DFT-r2SCAN gives Co6Al5Si (Cmmm) a density of 6.39 g/cm³, an energy above competing phases of -7 meV/atom, a cohesive energy of 4.79 eV/atom and a states at Fermi level of 0.23 per eV per atom.
r2SCAN+rVV10 predicts that NiAs-type titanium monoantimonide has a density of 6.46 g/cm³, an energy above competing phases of -36 meV/atom, a cohesive energy of 4.44 eV/atom and a states at Fermi level of 0.76 per eV per atom.